Calculated properties

crystal, symmetry, theory, remark, ΔE_mix vs. C2/m V₃S₄ and C2/m Fe₃S₄ [meV atom⁻¹]
V2FeS4, C2/m, BLYP, doubtful, -9.167